Simulation summary

DFT (PBEsol) gives a (101̄0) slab of Mg₆MnGa₂ (film thickness ~14 Å, plane indexed on the ordered lattice, Sn replacing the outermost Ga atoms) a mean distance to the nearest neighbour of 2.848 Å, a height between the outermost atoms of 12.16 Å and a distance from a replaced site to the nearest atom of the rest of the film of 2.910 Å.
r2SCAN meta-GGA gives the (001) face of TiCuB (Cmcm) (7.5 Å slab) a mean distance to the nearest neighbour of 2.074 Å, a distance between the film's outermost nuclei of 6.080 Å and a shortest distance between two atoms of 1.720 Å.
r2SCAN meta-GGA predicts that the (100) face of YNiCuSi₂ (I4̄m2) (9.8 Å slab) has a mean distance to the nearest neighbour of 2.421 Å, a distance between the film's outermost nuclei of 8.257 Å and a shortest distance between two atoms of 2.229 Å.
r2SCAN meta-GGA gives the (010) face of Hg₃S₂Se (Cc) (6.3 Å slab) a mean distance to the nearest neighbour of 2.526 Å, a distance between the film's outermost nuclei of 4.745 Å and a shortest distance between two atoms of 2.488 Å.
r2SCAN meta-GGA predicts that the (010) face of KCNS (Pbcm) (16.4 Å slab) has a mean distance to the nearest neighbour of 1.720 Å, a distance between the film's outermost nuclei of 15.43 Å and a shortest distance between two atoms of 1.180 Å.
r2SCAN+D3(BJ) predicts that a sheet of Hf2VSnSe8 (P2/m) (1 layer) (remark: not the ground state) has a mean distance to the nearest neighbour of 2.598 Å, a height between the outermost atoms of 3.237 Å, a lattice constant a of 6.384 Å and a lattice constant b of 7.480 Å.
HSE06 hybrid DFT gives the (100) face of CaHfV₂O₈ (I4̄m2) (7.0 Å slab) a mean distance to the nearest neighbour of 1.781 Å, a distance between the film's outermost nuclei of 6.262 Å and a shortest distance between two atoms of 1.611 Å.
DFT (PBEsol) predicts that a (110) slab of RhPt₄ (film thickness ~9 Å, {210}-oriented with respect to the parent cubic axes, Ni in place of the outermost Pt) has a mean distance to the nearest neighbour of 2.554 Å, a height between the outermost atoms of 7.121 Å and a distance from a replaced site to the nearest atom of the rest of the film of 2.459 Å.
r2SCAN meta-GGA gives the (110) face of MoRhPt (I4mm) (3.9 Å slab) a mean distance to the nearest neighbour of 2.544 Å, a distance between the film's outermost nuclei of 1.897 Å and a shortest distance between two atoms of 2.510 Å.
r2SCAN meta-GGA predicts that the (100) face of CaPtGeSi₂ (I4mm) (10.7 Å slab) has a mean distance to the nearest neighbour of 2.541 Å, a distance between the film's outermost nuclei of 8.720 Å and a shortest distance between two atoms of 2.300 Å.
r2SCAN meta-GGA gives the (100) face of In₄GeS₃ (I4/mmm) (13.9 Å slab) a mean distance to the nearest neighbour of 2.759 Å, a distance between the film's outermost nuclei of 11.42 Å and a shortest distance between two atoms of 2.662 Å.
r2SCAN meta-GGA predicts that the (100) face of HfVGe (P4/nmm) (11.0 Å slab) has a mean distance to the nearest neighbour of 2.604 Å, a distance between the film's outermost nuclei of 9.446 Å and a shortest distance between two atoms of 2.518 Å.